| Crystal | Symmetry | Functional | Remark | ΔEf [eV atom⁻¹] | measured |
|---|---|---|---|---|---|
| BaBiLi | #194 | LDA | - | -0.91 | - |
| Ge₂Si₂TaW | #99 | r2SCAN | - | -0.15 | - |
| LuRu₂Si₂ | #139 | r2SCAN | - | -0.93 | - |
| ordered Sc₀.₅In₀.₅N | #129 | SCAN | doubtful: it includes the strain energy of another functional's geometry | -1.05 | - |
| AlCo₂Nb | #123 | PBEsol | - | -0.38 | - |
| Heusler Fe₂SnTi | #225 | r2SCAN+rVV10 | doubtful: it includes the strain energy of another functional's geometry | -0.13 | - |
| D022 Al₃Ta | - | vdW-DF2 | doubtful: it includes the strain energy of another functional's geometry | -0.29 | formation enthalpy -26.1 kcal/mol (298 K) |
| HfVN2 | R3m | PBEsol | - | -1.19 | - |
| IrCuAl2 | P4/mmm | PBEsol | - | -0.56 | - |
| anatase-type SnO2 | I41/amd | BLYP | - | -1.59 | SnO2 (cassiterite, P42/mnm): formation enthalpy -581 kJ/mol (298 K) |
| CInNb₂ MAX phase | - | PBEsol | - | -0.52 | - |
| Ag₂CuIn | #187 | r2SCAN | - | 0.14 | - |
| AuCu₃Sc₄ | #229 | r2SCAN | - | -0.43 | - |
| Al₂NiRh | #123 | PBEsol | - | -0.84 | - |
| MgCu2 | Fd-3m | LDA | doubtful: it includes the strain energy of another functional's geometry | -0.13 | formation enthalpy -35 kJ/mol, or -0.121 eV/atom (C15) |
| Ba4Se3O | Pm-3m | PBEsol | - | -1.99 | - |
| TaTiC | P3m1 | r2SCAN | - | -0.72 | - |
| SiTa₂ | #164 | PBEsol | - | -0.02 | SiTa2 (I4/mcm): formation enthalpy -29.3 kcal/mol (298 K) |
| C₂VW | #160 | MACE-MPA-0 (machine-learned potential) | - | 0.17 | - |
| CaCu5-type Cu₅La | - | PET-OMat-S (machine-learned potential) | - | -0.16 | formation enthalpy -75.7 kJ/mol, or -0.131 eV/atom (298 K) |
| AlTi | #187 | r2SCAN | - | -0.28 | AlTi (L10 (γ), P4/mmm): formation enthalpy -0.39 eV/atom (298 K) |
| CMoSiV | #156 | PBEsol | - | -0.25 | - |
| Ni₂Ti₃ | #164 | PBEsol | - | -0.14 | - |
| TiAl3-type InPd₃ | - | PET-MAD-S 1.6 (machine-learned potential) | - | -0.51 | - |
| Ga2PAs | R-3m | MACE-MPA-0 (machine-learned potential) | - | -0.07 | - |
| MgHg2S3 | I-4m2 | PET-OMAD-S (machine-learned potential) | - | -0.60 | - |
| CRuZr₂ | #194 | PET-OMat-S (machine-learned potential) | - | -0.49 | - |
| ordered Hf₀.₅Ti₀.₅N | #160 | PET-OMat-S (machine-learned potential) | - | -1.49 | - |
| AuCaSb | #216 | PET-OMAD-S (machine-learned potential) | - | -0.83 | - |
| D019 GaTi₃ | #194 | PET-OMAD-S (machine-learned potential) | - | -0.35 | - |
| zinc-blende ZnS | F-43m | r2SCAN | - | -0.98 | formation enthalpy -203 kJ/mol (β) |
| AgCa₃ | #221 | PET-OMAD-S (machine-learned potential) | - | -0.02 | - |